Calculated properties

r²SCAN predicts that MoAs (#194) has a DOS within ~0.2 eV of EF of 0.454 states/eV per atom. DFT-LDA gives a nanosheet of HfSSe (-1.6% uniaxial strain along a shortest lattice vector) an in-plane lateral strain of 0.308 %. rSCAN predicts that Nb3Sn (#221) has a DOS within ~0.2 eV of EF of 0.951 states/eV per atom. GW (G0W0 from PBE) gives KLiTe (#129) a calculated E_gap of 3.93 eV. GGA-PBE gives RbCaBr2I (#51) (-1.2% uniaxial strain along [001]) (remark: doubtful) a reciprocal of the direction-averaged inverse hole effective mass of 1.105 m0. PET-MAD-S 1.6 (machine-learned potential) gives SnSi2 (#44) a lowest zone-center optical phonon frequency (negative if imaginary) of 75.46 cm-1. GGA-PBE gives D022 VNi3 an a-axis length of 3.529 angstrom, a lattice parameter c of 7.215 angstrom, a crystal density of 8.393 g/cm³ and a mean NN distance of 2.495 angstrom. Measurements on it find a = 3.55 Å (TiAl3 type (DO22)). GGA-PBEsol gives TaMnB4 (#160) (+2% biaxial strain in the (0001) plane) a magnetic moment per atom of 0.22 μB per atom. AM05 predicts that SnO2 (#194) has a calculated E_gap of 1.63 eV. In experiments on SnO2 (rutile, P42/mnm), the band gap is 3.7 eV. GGA-PBEsol predicts that VCoB2 (#119) (at 7.5 GPa) has an a-axis length of 2.931 angstrom, a lattice parameter c of 14.97 angstrom, a crystal density of 6.792 g/cm³, a mean NN distance of 1.944 angstrom, a minimum first-shell distance around Co of 2.024 angstrom and a longest Co–X distance (X = first-shell neighbor) of 2.119 angstrom. r²SCAN predicts that IrNi3GeSi3 (#6) (remark: doubtful: it includes the strain energy of another functional's geometry) has an enthalpy of formation of -0.48 eV/atom. PBE+D3(BJ) predicts that ScTaCl8 (#3) has a me* of 2.75 m0.